Calculated properties

When the reactant complex of the gas-phase oxygen transfer TaHCp2 + N2O → TaH(O)Cp2 + N2 (triplet) is calculated with r²SCAN-D4//ωB97X-D3(BJ) (remark: not checked against measurements; strong spin-orbit coupling is left out), the H_rel (298 K, separated reactants as zero) is -55.0 kJ mol⁻¹. When the SiH3F···AlH2F product complex formed by gas-phase ligand exchange between SiH2F2 and AlH3 (singlet) is calculated with PBE0-D3(BJ)//ωB97X-D3(BJ) (remark: not checked against measurements), the H_rel (298 K, separated reactants as zero) is -87.7 kJ mol⁻¹. We ran PBE0-D3(BJ)//ωB97X-D3(BJ) on the encounter complex in the gas-phase addition reaction of MoO2Br2 with HCOOH yielding MoO(HCOO)(OH)Br2 (singlet) (remark: not checked against measurements) and found that its H_rel (298 K, separated reactants as zero) is -43.8 kJ mol⁻¹. We ran PBE0-D3(BJ)//ωB97X-D3(BJ) on the reactant complex of the gas-phase ligand exchange Ru(CH2CHCH2)2(cod) + Al(CH3)3 → Ru(CH2CHCH2)(CH3)(cod) + Al(CH2CHCH2)(CH3)2 (singlet; cod: 1,5-cyclooctadiene) (remark: not checked against measurements) and found that its H_rel (298 K, separated reactants as zero) is -35.1 kJ mol⁻¹.